We ran r²SCAN on Ar impurity at the Σ5 (310)[001] symmetric tilt grain boundary in face-centered cubic Cu (one segregated atom for every 0.81 nm² of boundary) (remark: not checked against measurements) and found that its FS segregation energy with the solute staying at the site exposed by cleavage, substitutional site in bulk Cu as zero (negative = bound) is -5.50 eV.